DFT results

At the one-shot HSE06 on r2SCAN+rVV10 orbitals and geometries level, a substrate-free Hf0.5Zr0.5O2 film 12 cation layers thick, cut parallel to the (100) plane of the monoclinic P21/c crystal (clean surfaces, Hf and Zr occupying alternate lattice planes) (remark: not checked against measurements; the k-mesh can miss a band edge) shows an ionisation potential averaged over the two faces of 8.26 eV, an average electron affinity (EA) of the top and bottom surfaces of 3.10 eV and a calculated energy gap (counting any surface states) of 5.17 eV.
At the one-shot HSE06 on r2SCAN+rVV10 orbitals and geometries level, a substrate-free ZrO2 film 6 cation layers thick, cut parallel to the (001) plane of the monoclinic P21/c crystal (H2O adsorbed on both faces, 3 per 27 Å² on each) (remark: not checked against measurements; some molecules are loosely bound and turn easily; sensitive to the arrangement of H; the k-mesh can miss a band edge) shows a surface ionization potential on the side where the vacuum level lies higher of 7.91 eV, an ionisation energy I measured to the lower of the slab's two vacuum levels of 6.95 eV, an electron affinity E_ea of the termination with the higher vacuum energy of 2.46 eV, an electron affinity χ at the face with the lower vacuum level of 1.50 eV and a calculated energy gap (counting any surface states) of 5.45 eV.
According to HSE06 on r2SCAN+rVV10 geometries, an unsupported (111) nanosheet comprising 3 cationic layers of orthorhombic Pca21-HfO2 (bulk P ∥ c, clean slab) (remark: this method missed its lab check; the k-mesh can miss a band edge) has an ionization energy (IE) from the bulk VBM at the face with positive polarization charge of 7.50 eV and an ionisation energy from the bulk band edge (polarisation's negative face) of 8.77 eV.